First-principles data

formula	method	shortest bond from adsorbate N to surface Pt [Å]
atomic N adsorbed on Pt(111)	rev-vdW-DF2	1.93